Computed values

B3LYP-D4/C-PCM run on third intermediate in the aqueous cleavage of the Ge-N bond of GeF3-NHGe(OH)3 (a cluster model of the oxidised surface of a nitride of Ge) by water, 3 further explicit waters, in pure water, associative path; at this point: adduct finished: distance between the central Ge and the leaving N = 1.944 angstrom, d(Ge–O) of the new bond = 1.785 angstrom, angle subtended at the central atom by the added group and the leaving group = 120 deg
B3LYP-D4/C-PCM run on first transition state in the aqueous cleavage of the Ge-N bond of GeF3-NHGe(OH)3 (a cluster model of the oxidised surface of a nitride of Ge) by F⁻, 3 further explicit waters, etchant at 1 mol/L, associative path; at this point: Ge-F forms finished: distance between the central Ge and the leaving N = 1.771 angstrom, magnitude of the imaginary wavenumber = 58 cm^-1, length of the partially formed Ge-F bond = 3.316 angstrom, ∠(forming bond, bond to LG) = 79 deg